Crystal  Symmetry  Case  Functional  Remark  Result  lab value
alpha-gallia  #167  -  HSE06@PBE  -  theoretical widest gap near the Fermi level 4.513 eV; theoretical gap between filled and empty levels 4.513 eV  band gap 5.1 eV (α, corundum)
Fe4 Se1 Te3  #42  -  DFT-PBEsol  -  magnetic moment 0.9 μB per atom  -
Co3 Ge1 Pt5 Si7  #6  -  DFT-PBEsol  -  formation energy -0.7 eV per atom  -
As2 Ga1 In2 Sb1(11-20)  #156  6.6 Å thick film  PBE+D3(BJ)  -  ionization energy 4.8 eV  -
Mg2 O3 Zn1  #164  neutral vacant oxygen site (next to 6 Mg), 24-atom supercell  DFT-PBE  -  mean outward shift of the defect site's first shell of neighbours 0.015 Å; largest shift of a host atom 0.016 Å  -
hafnium(IV) sulfide (HfS₂)  -  sheet  DFT-PBE  -  ionization energy 6.6 eV  -
O5 Sc2 Sn1(0 0 1)  #63  15.7 Å thick film  DFT-PBEsol  -  surface energy 1.4 J/m²  -
As5 Ga1 In5 P1  #8  -  revPBE  doubtful: it includes the strain energy of another functional's geometry  formation energy -0.3 eV per atom  -
Ga2 Se1 Te1  #160  bismuth-on-selenium substitution, (0001) biaxial strain ε∥ = -1.2% (ordered-cell indexing), 1 of 7 sublattice sites  rev-vdW-DF2  -  substitution energy 1.6 eV  -
B1 zirconium(IV) carbide  -  oxygen-on-carbon substitution, on 1 of 16 sublattice sites  DFT-PBEsol  -  density of states within about 0.4 eV of the Fermi level 0.188 states/eV per atom  -
Hg2 Se1 Te1(11-20)  #156  9.1 Å thick film  DFT (LDA)  -  electron affinity 4.7 eV  -
Li1 Pd2 Sn1  #225  -  DFT (r2SCAN)  -  theoretical band gap 0.0 eV  -
Fe2 S1 Se1  #99  sheet, 3L  rev-vdW-DF2  doubtful  cleavage energy 0.4 J/m²  -
Ge3 Hf3 N8  #146  -  DFT-PBE  -  lattice constant a 10.12 Å; lattice constant c 6.447 Å  -
As1 Rh1 Se3  #12  -  DFT (LDA)  -  formation energy -0.3 eV per atom  -
Si5C  I-4m2  (100) surface, 5.4 Å film, hydrogen-capped  DFT-PBE  -  electron affinity 3.8 eV  -
orthorhombic KCNS  -  phosphorus-on-nitrogen substitution, on 1 of 8 sublattice sites  MACE-MPA-0 (machine-learned potential)  -  substitution energy 1.8 eV  -
Ag1 P1 S3  #12  neutral phosphorus self-interstitial, 30-atom supercell  DFT-PBEsol  -  net spin moment of the cell 1 μB; largest spin moment on one atom 0.157 μB  -
L21 Co₂MnGa(1 1 0)  -  6.0 Å thick film  MACE-MPA-0 (machine-learned potential)  -  surface energy 2.0 J/m²  -
B2 AlPd  -  -  SCAN  -  density of states within about 0.2 eV of the Fermi level 0.299 states/eV per atom  -
Hf1 Zr1  #187  tantalum-on-hafnium substitution, dopant: Ta, 12.5%  revPBE  -  density of states within about 0.4 eV of the Fermi level 1.073 states/eV per atom  -
S1 Sn1 Te1  #156  sheet, 3L  rev-vdW-DF2  -  density of states within about 0.2 eV of the Fermi level 0.400 states/eV per atom  -
S3 Se1 Ta1 W1  #156  neutral vacant sulfur site (site 1 of 3), 24-atom simulation cell, with respect to the elemental phases  PBE+D3(BJ)  -  formation energy 3.8 eV  -
Al1 Ga1 In4 Sb6  #6  neutral vacant antimony site (next to 1 Al, 1 Ga and 2 In), 24-atom simulation cell, with respect to the elemental phases  LAK  doubtful: it includes the strain energy of another functional's geometry  formation energy 2.5 eV  -
GeSb2SeTe3  R3m  sheet, 2 layers  DFT (r2SCAN)  doubtful  ionization energy 5.2 eV  -
RuIrO4  Cmmm  P substituting for O (next to 2 Ir and 1 Ru), under -1.5% of biaxial strain in the (100) plane ({110} on the underlying tetragonal axes), 1 in 16  DFT-PBEsol  -  lattice constant a 6.232 Å; lattice constant b 6.621 Å; lattice constant c 3.087 Å; mean distance from the doped site to its 3 nearest neighbours 2.122 Å; change in volume per atom 3.936 %  -
Hg2ZnCdTe4  I-42m  -  DFT (r2SCAN)  -  formation energy -0.4 eV per atom  -
C3 Hf1 Ta2(0 0 1)  #71  14.4 Å thick film  DFT-PBEsol  -  work function 4.3 eV  -
MnNi3  -  (111) film, about 8 Å thick, with Pt for the outermost Ni  DFT-PBEsol  -  mean distance to the nearest neighbour 2.448 Å; height between the outermost atoms 6.335 Å; distance from a replaced site to the nearest atom of the rest of the film 2.484 Å  -
Ni3 Sb2 Sn2  #12  -  PET-OMat-S (machine-learned potential)  -  lowest optical phonon at the zone centre (negative if imaginary) 87.90 cm⁻¹  -
zirconium(IV) silicate (ZrSiO₄)  #216  (1 1 0) surface, 11.7 Å thick film  DFT-PBEsol  -  ionization energy 5.5 eV  -
B2 Ga1 In1 Sb4  #8  -  PET-MAD-S 1.6 (machine-learned potential)  -  transverse speed of sound in a polycrystal 2.498 km/s; elastic Debye temperature 284.8 K  -